Calculated properties

| formula | space group | case | measured | functional | result |
|---|---|---|---|---|---|
| Cr$_{4}$NbHf | F$\bar{4}$3m | ε$_{biax}$ = +3% in the (110) plane | - | r2SCAN | V/N 15 A^3/atom |
| fluorite-type cobalt disilicide | Fm$\bar{3}$m | ε$_{biax}$ = +1% in the (001) plane | unstrained CoSi2 (Fm-3m): plasma energy = 5.8 eV (optical) | PBEsol | N(E) within ~0.2 eV of E$_{F}$ 0.347 states/eV per atom; average Fermi velocity 7.388 10⁵ m/s; Drude ħω_p (rms average over x, y and z) 6.404 eV; Drude plasma frequency for light polarized in the basal plane 6.461 eV; unscreened plasma frequency along c 6.288 eV; orientationally averaged ρλ figure of merit 9.265 10⁻¹⁶ Ω m² |